amorphous InGaZnO4 (cooled at 3 K/ps), O atom (bonded to 2 In and 2 Zn; 3.47 Å from the defect) at interstitial H (charge +1; as a hydroxyl; nearest metals Zn at 2.5 Å, Zn at 2.6 Å, In at 2.7 Å, Zn at 2.9 Å and Zn at 3.0 Å)
functional: HSE06 on r2SCAN geometries
remark: such values missed their lab check; a learned potential made the glass
electric quadrupole coupling constant C_Q of the O-17 nucleus: 2.81 MHz